amorphous SiO_x (x = 1.75) in a supercell of composition Si40O70, reaction Si-Si + NH3 → Si-NH2 + H-Si of one molecule with one Si-Si bond, cleaving one typical 2.32 Å bond, attacked Si center with 3 O and 1 Si ligands, leaving Si with 2 O and 2 Si, angles to the bond at the leaving atom 106°, 106° and 117°; r2SCAN+rVV10 (remark: this method missed its lab check on reaction energies; the glass is a bond-switching model; other bonds change too); E(product) − E(empty glass) − E(free molecule) 0.11 eV
silicon-rich hydrogenated amorphous silicon nitride (SiN:H) with 13% H (modelled as Si52N56H16), reaction Si-H + NH3 → Si-NH2 + H2 of one molecule with one Si-H bond, at one 1.49 Å bond picked for a low transition state, with the attacked Si bonded to 2 H and 2 N, and the leaving H to 1 Si, with the molecule beside it, before it reacts; r2SCAN+rVV10 (remark: the glass is a bond-switching model); attacked-Si Bader charge 2.90 e; atoms-in-molecules (AIM) net charge of the leaving hydrogen -0.66 e; Bader charge q of the N from the incoming molecule -1.25 e; AIM charge on the hydrogen atom being transferred 0.41 e
3C-SiC (F-43m, no. 216), Mg-on-Si substitution, 3C polytype, charge -1, spin 1/2, about C3v symmetry, nucleus: Si with 4 C at 1.88 to 1.89 Å, 4.59 Å from the atom with the most spin, mean of 3 alike; PBEsol on HSE06 geometries; integrated spin magnetization in the atom's Voronoi volume 0.006 electrons
amorphous phase of In-Ga-Zn-O with 2:1:3 cation stoichiometry, O atom (bonded to 2 In and 2 Zn; 3.16 Å from the defect) at interstitial H (charge -1; as a hydroxyl; nearest metals In at 2.3 Å, In at 2.5 Å, Zn at 2.5 Å, Zn at 2.6 Å and Zn at 2.7 Å); HSE06 on r2SCAN geometries (remark: such values missed their lab check; a learned potential made the glass; metals trap two of the electrons, and in HSE06 such forms are almost never as stable as charge +1); C_Q(¹⁷O) -2.72 MHz
zinc blende AlN co-doped with 4.17% Be and 4.17% Zr on the cation sites, relaxed lattice parameters and positions (zero stress), one Al44Be2Zr2N48 SQS, no configurational averaging; HSE06 on r2SCAN+rVV10 geometries (remark: not checked against measurements); energy relative to the wurtzite-type (B4) structure 67.3 meV per formula unit
amorphous In-Ga oxide (In:Ga = 1:5), In atom (bonded to 7 O; to 6 O without the defect; 2.68 Å from the defect) at interstitial H (charge -1; as a hydroxyl; nearest metals Ga at 2.6 Å, In at 2.7 Å, Ga at 2.8 Å, Ga at 3.1 Å and Ga at 3.2 Å); DFT-r2SCAN (remark: such values missed their lab check, which had only other elements; a learned potential made the glass; metals trap two of the electrons, and in HSE06 such forms are almost never as stable as charge +1; includes a lasting rearrangement of the glass; the sign means little, as η is near 1); QCC C_Q for In-115 146 MHz; EFG asymmetry parameter η 0.90
β-Si3N4(0001) functionalized with NH2 at 6.0/nm² and NH at 6.0/nm², band of the antisymmetric N-H stretch of weakly hydrogen-bonded NH2 bonded to Si (2 modes per cell) at the reacting site after the step N-H* + Mo(NtBu)2(NMe2)2 → N-Mo(NtBu)2(NMe2)* + HNMe2, cell area 1.5 nm²; r2SCAN+rVV10 (remark: such values missed their lab check in r2SCAN+rVV10; the product may have lower forms; rough for a hydrogen-bonded group); anharmonic wavenumber estimated from a Morse potential 3437 cm⁻¹
Ni2Si (Pnma, no. 62), diffusion of interstitial P, parallel to [010], the direction of highest diffusivity, in 1 bar PH3 + 1 bar H2, treated as a dilute solid solution with no compound phases, at equilibrium P replaces one Si and pushes it off its site; RPBE + harmonic transition-state theory on rescaled r2SCAN geometries and vibrations (remark: not checked against measurements; the lowest interstitial has a host atom off its site, which may take a high barrier to reach; in the undisturbed crystal it would dissolve less, bind to vacancies more strongly and perhaps move faster; the small cell strains the saddle, raising its energy; reaching this path from the most stable site may cost more); base-10 logarithm of the permeability in atoms per meter per second at 100 °C -28.3; base-10 logarithm of the permeability in atoms per meter per second at 400 °C -5.4; base-10 logarithm of the permeability in atoms per meter per second at 800 °C 5.4
monoclinic HfO2, In-on-Hf substitution neighboring a Nb-on-Hf substitution, charge +1, spin 1/2, about C1 symmetry, nucleus: O with 3 Hf at 2.04 to 2.19 Å, 2.71 Å from the atom with the most spin; DFT-HSE06; ¹⁷O isotropic hyperfine coupling constant -10.6 MHz; uniaxial hyperfine constant b of the oxygen-17 nucleus (A∥ = a + 2b) -9.83 MHz; integrated spin magnetization in the atom's Voronoi volume 0.055 electrons; s-projected spin magnetization within the atom's PAW sphere 0.002 electrons; atomic p spin population ρp (PAW sphere) 0.051 electrons
diffusion of the Al self-interstitial along the coincidence interface of NiAl(110) with Ta-terminated WC-type TaN(0001), 13:20 lattice match, 16.1° rotation, strains of 1.5% and -0.6% in TaN; DFT-r2SCAN (remark: this method missed its lab check; an idealized interface; the defect's lowest form includes an antisite, and might come apart); E_seg relative to the same defect in bulk NiAl (negative = bound) -3.47 eV
α-cristobalite SiO2(101) with 4.9 single silanols per nm², band of the Si-O stretch of O bonded to Hf and Si (mixed with the Hf-O stretch of O bonded to Hf and Si; one mode per cell) at the reacting site before the step O-HfBr3* + H2O → O-HfBr2(OH)* + HBr (earlier: HfBr4 binds at O-H and loses Br as HBr), 1.6 nm² cell; rev-vdW-DF2 (remark: such values missed their lab check in r2SCAN+rVV10); harmonic frequency 993 cm⁻¹
C-type Y2O3, Al-on-Y substitution neighboring an O interstitial, charge +2, on the Y site with 6 O at 2.25 to 2.33 Å, atom: Y with 6 O at 2.19 to 2.69 Å, 3.6 Å from the defect; DFT-r2SCAN; ground-state Bader charge of Y 2.20 e; shift in the QTAIM atomic charge of Y from its value in the defect-free crystal 0.00 e
polar Pca2₁ phase of ZrO2 with 6.25 cat.% Ce, ε = +1% (biaxial), (111) film, Zr30Ce2O64 SQS supercell, uniform P reversal along the tetragonal-mediated path; DFT-PBEsol (remark: the same calculation in r2SCAN+rVV10 missed its lab check; real films switch at far lower fields); forward-switching intrinsic Ec, from the steepest gradient of the energy–polarization path 7.9 MV/cm; backward intrinsic coercive field (maximum-slope estimate from the switching path) 7.7 MV/cm
bare, unpassivated (110) RuAl, N atom (in C2H5N; bonded to 2 C, and to Al and Ru of the surface) of reacted Ta(NMe2)5 (split into C8H24N4Ta (on Al and Ru), C2H5N (on Al and Ru) and H (on Ru)), at a coverage of 1.00/nm²; r2SCAN ΔSCF on r2SCAN+rVV10 geometries (remark: not checked against measurements; other products may be lower); core-level N 1s binding-energy shift (relative to N bonded to 2 C and Ta in gaseous Ta(NMe2)5, a mean over 5 such atoms, after adding the adsorbate-free surface's work function) 0.70 eV; initial-state part of the N 1s shift (relative to N bonded to 2 C and Ta in gaseous Ta(NMe2)5, a mean over 5 such atoms, after adding the adsorbate-free surface's work function) 3.02 eV; final-state (screening) part of the N 1s shift (relative to N bonded to 2 C and Ta in gaseous Ta(NMe2)5, a mean over 5 such atoms, after adding the adsorbate-free surface's work function) -2.32 eV
Ni (Fm-3m, no. 225), B step (close-packed, with a triangular microfacet) on the (111) surface, non-reconstructed (553) vicinal slab, 1 ML step height, 9.2 Å terrace width; DFT-PBEsol; reduction in step energy per period due to relaxation 55 meV; number of missing neighbors within 2.94 Å per step period, in excess of those of the terraces 2; repeat distance along the step 2.45 angstrom; h_step 2.00 angstrom
Si on C's site near the interface of nitrided SiO2 on the polar faces of 4H-SiC, 3.1 Å into the 4H-SiC from interface 2, the C face, (000-1), of 4H-SiC against nitrided SiO2, at a site bonded to 4 Si, Fermi level at the VBM of 4H-SiC, against Si and graphite; DFT-r2SCAN (remark: one site in one model; includes a wider rearrangement of the stack; not converged with the cell's size; not checked against measurements); ΔEf, charge state +4 3.40 eV; ΔEf, charge state +3 3.35 eV